Task: estimate the PW91 result for SrCaTi2O6 (space group Cmcm) (+1% biaxial strain in the (001) plane) (remark: doubtful).
Answer: reciprocal of the direction-averaged inverse hole effective mass 1.764 m_e

Q: What does revPBE give for In1 N4 Y3 (space group Cmmm) (remark: doubtful: it includes the strain energy of another functional's geometry)?
A: The relative energy vs. the C2/m ordering with 42% heteroatomic pairs is 1.070 meV atom⁻¹.

Q: What does PBE+D3(BJ) give for sphalerite (zinc monosulfide)?
A: The computed E_g (direct) is 2.170 eV.
Experimentally, it has a band gap of 3.8 eV (zincblende, direct).

Q: What does WC give for Au1 Cl6 Na2 Y1 (space group Fm3̄m) (remark: doubtful: it includes the strain energy of another functional's geometry)?
A: The E_form is -1.6 eV atom⁻¹.

Q: What does revTPSS give for Al1 In1 O3 (space group Pm3̄m) (using the LaAlO₃ cell parameters)?
A: The N(E) within ~0.2 eV of E_F is 0.251 states/eV per atom.

Task: estimate the r2SCAN result for Al4 As3 Sb1 (space group P4̄3m).
Answer: mean atomic volume 24 Å^3/atom

Task: estimate the BLYP result for O8 Si2 W1 Zr1 (space group Pm).
Answer: computed E_gap 0.0 eV

Q: What does SevenNet-l3i5 (machine-learned potential) give for titanium orthosilicate (TiSiO₄) (space group C2)?
A: The E_form is -2.9 eV atom⁻¹.